Compound & System & Theory & Remark & Energy cost of releasing the etch product from the surface into the gas phase [eV] \\
\hline
amorphous Al$_2$O$_3$ surface with an F coverage of 7.2 nm⁻² & reaction Al(Me2amd)2* + F* → Al vacancy + AlF(Me2amd)2(g) (Me2amd = N,N'-dimethylacetamidinate) at a top Al atom (originally bonded to 2 O and 2 F), in-plane supercell area: 1.11 nm2 & r²SCAN+rVV10 & not checked against measurements; crowded by its periodic images; one patch of a glass that a learned potential made; the surface is metastable, as it has a lower form & 3.21 \\